According to r²SCAN+rVV10, a Ge atom (bonded to 4 O) of gaseous tetraethoxygermane (Ge(OEt)4) (in the isolated-molecule limit) has a length of the Ge–O bond of 1.76 Å.